DFT results

Formula & Symmetry & Case & Theory & Remark & Highest zone-center phonon frequency [cm⁻¹] \\
\hline
TaAu & P4/nmm & +2.4% uniaxial strain along [100], other dimensions held & DFT-r2SCAN & without LO-TO splitting & 176 \\
rhombohedral SrTiN2 & R-3m & - & PET-OMAD-S (machine-learned potential) & without LO-TO splitting & 627 \\
CrB & Cmcm & - & DFT-PBEsol & without LO-TO splitting & 838 \\
orthorhombic In3Ga2P3As2 & Imm2 & - & MACE-MPA-0 (machine-learned potential) & without LO-TO splitting & 332 \\
monoclinic Sb2S3 (antimony sulfide) & P21/c & -0.8% equibiaxial strain in (010) & rVV10 & without LO-TO splitting & 320 \\
Al7P2As3Sb2 & R3m & +3% biaxial strain in the (10-10) plane, other dimensions held & DFT-PBEsol & without LO-TO splitting & 409 \\
gamma''-NbNi3 & - & -0.5% strain applied along the [110] axis & PET-OMat-S (machine-learned potential) & without LO-TO splitting & 239 \\
trigonal In3PAsSb & P3m1 & - & DFT-r2SCAN & without LO-TO splitting & 302 \\